DFT results

Task: estimate the DFT-LDA result for NdKSe2 (R-3m, rhombohedral).
Answer: magnetic moment 0.75 μB per atom

Q: What does r2SCAN meta-GGA give for ordered In0.75Ga0.25P0.75Sb0.25 (Amm2, orthorhombic)?
A: The hole effective mass (harmonic mean over directions) is 0.125 m0, the Hill shear modulus is 34.06 GPa, the E_VRH is 86.75 GPa, the ν (Hill average) is 0.274 and the empirically predicted hardness H_V is 5.143 GPa.

Task: estimate the DFT (PBEsol) result for Pd5La (F-43m, cubic) (at the lattice parameters of LaCu5).
Answer: ν (Hill average) 0.372, v_L (polycrystal) 5.826 km s⁻¹, aggregate shear-wave velocity V_S 2.627 km s⁻¹ and elastic Debye temperature θ_D 359.3 K

Q: What does SOGGA11 give for HfZrSnS6 (R-3) (remark: doubtful: it includes the strain energy of another functional's geometry)?
A: The ΔE_f is -1.15 eV/atom.

Task: estimate the DFT (PBEsol) result for ZnCoBa2N2 (Pmmm, orthorhombic).
Answer: magnetic moment 0.00 μB per atom

Q: What does vdW-DF2 give for AuNiSr2 (P63/mmc, hexagonal)?
A: The atomic volume is 34.6 Å³ per atom.

Task: estimate the B1WC result for CaCu2SiSe3Te (Ama2) (remark: doubtful: it includes the strain energy of another functional's geometry).
Answer: E_rel (reference: Cm ordering, 54% unlike pairs) 12.20 meV per atom

Task: estimate the GFN1-xTB (tight binding) result for WNbS5 (P21/m, monoclinic).
Answer: electronic DOS in a window of about ±0.4 eV centered on the Fermi energy 0.317 states/eV per atom

Q: What does DFT (PBEsol) give for ordered Ga0.5Al0.5As (P3m1, trigonal)?
A: The atomic volume is 22.7 Å³ per atom.

Q: What does r2SCAN meta-GGA give for NiY6Ge2 (P-62m, hexagonal) ((10-10) plane strained biaxially by -1%)?
A: The lattice parameter c is 4.188 Å, the volumetric mass density is 5.463 g cm⁻³, the mean distance to the closest neighbouring atom is 2.991 Å, the minimum first-shell coordination distance d_min of Y is 2.881 Å, the maximum first-shell Y–neighbour separation r_max is 3.515 Å and the lattice strain perpendicular to the (10-10) planes is 1.174 %.

Q: What does DFT-LDA give for Ga4AgNi (P4/mmm, tetragonal) (-3% [001] uniaxial strain, lateral dimensions fixed)?
A: The electronic DOS in a window of about ±0.2 eV centered on the Fermi energy is 0.335 states/eV per atom.

Q: What does DFT (PBEsol) give for W3Se4 (P63/m, hexagonal)?
A: The ΔE_f is -0.15 eV/atom.

Task: estimate the r2SCAN-L result for NiCs2TeO6 (P-3m1, trigonal).
Answer: atomic volume 18.3 Å³ per atom

Q: What does DFT-LDA give for GaCuSTe (R3m, rhombohedral)?
A: The electronic DOS in a window of about ±0.2 eV centered on the Fermi energy is 0.204 states/eV per atom and the average v_F is 2.955 10⁵ m/s.

Q: What does r2SCAN meta-GGA give for Co2ZrGe3 (I4/mmm, tetragonal) ((001) plane strained biaxially by -3%)?
A: The lattice constant a is 3.798 Å, the lattice parameter c is 24.31 Å, the volumetric mass density is 8.087 g cm⁻³, the mean distance to the closest neighbouring atom is 2.372 Å, the minimum first-shell coordination distance d_min of Co is 2.259 Å and the maximum first-shell Co–neighbour separation r_max is 2.326 Å.

Q: What does r2SCAN meta-GGA give for Hf6GeSi (Pm-3)?
A: The ΔE_f is -0.24 eV/atom.